Computed values

Formula	Space group	Functional	Remark	Result
Sn4Ge	I4/m	HSEsol	doubtful: a reported test of magnetic order or of stability may not show what is said of it	DOS within ~0.4 eV of EF 0.492 states/eV per atom; frequency of the highest optical mode at Γ in the computed cell 118.3 cm^-1
In4Sb3As	Pm-3m	DFT (LDA)	-	DOS within ~0.4 eV of EF 0.556 states/eV per atom; frequency of the highest optical mode at Γ in the computed cell 147.5 cm^-1
B7N6As	R3m	DFT-r2SCAN	-	DOS within ~0.4 eV of EF 0.055 states/eV per atom
Ta4WCr	P4/mmm	DFT-HSE06	-	DOS within ~0.4 eV of EF 0.820 states/eV per atom
Pd6CuAu2Zn3	Cmmm	DFT-PBEsol	-	DOS within ~0.4 eV of EF 0.306 states/eV per atom; G_VRH 50.72 GPa; modulus of elasticity (Hill average) 138.9 GPa; frequency of the highest optical mode at Γ in the computed cell 225.5 cm^-1; excess enthalpy over a mechanical mixture of P4/mmm Pd2AuZn and P4/mmm Pd2CuZn 13.48 meV per atom; isotropic Poisson ratio (VRH) 0.369
AlNiPt2	P4/mmm	optB86b-vdW	-	DOS within ~0.4 eV of EF 0.772 states/eV per atom; electron spin polarization in an energy window around EF -16.19 %; max. atomic spin moment ms 0.396 Bohr magnetons
VNbMoP3	R3	DFT-PBEsol	-	DOS within ~0.4 eV of EF 0.458 states/eV per atom
Ca2EuLa3Zn3In3	Imm2	DFT-HSE06	-	DOS within ~0.4 eV of EF 0.463 states/eV per atom; electron spin polarization in an energy window around EF 7.30 %; max. atomic spin moment ms 7.027 Bohr magnetons; excess enthalpy over a mechanical mixture of F-43m CaLaZnIn and F-43m EuLaZnIn 1.801 meV per atom
In2Ga3P3Te3	Pmm2	DFT (LDA)	-	DOS within ~0.4 eV of EF 0.120 states/eV per atom
AgTlO2	C2/m	DFT-r2SCAN	-	DOS within ~0.4 eV of EF 0.245 states/eV per atom
Ca2Mg2Au4AlGa	C222	DFT-PBEsol	-	DOS within ~0.4 eV of EF 0.452 states/eV per atom; frequency of the highest optical mode at Γ in the computed cell 322.7 cm^-1; excess enthalpy over a mechanical mixture of I-4m2 CaMgAu2Al and I-4m2 CaMgAu2Ga -0.585 meV per atom
Pb2GeSn	R-3m	r2SCAN+rVV10	-	DOS within ~0.4 eV of EF 0.194 states/eV per atom
Mg3ZrTi2Pd6	Immm	DFT-r2SCAN	-	DOS within ~0.4 eV of EF 0.724 states/eV per atom; frequency of the highest optical mode at Γ in the computed cell 298.1 cm^-1; excess enthalpy over a mechanical mixture of Fm-3m MgZrPd2 and Fm-3m MgTiPd2 3.786 meV per atom
AgBrCl	P2/m	r2SCAN+D3(BJ)	-	DOS within ~0.4 eV of EF 0.644 states/eV per atom
W2Nb2GeSi7	P4mm	BEEF-vdW	-	DOS within ~0.4 eV of EF 0.257 states/eV per atom
YPdCdGe2	F222	LAK	-	DOS within ~0.4 eV of EF 0.220 states/eV per atom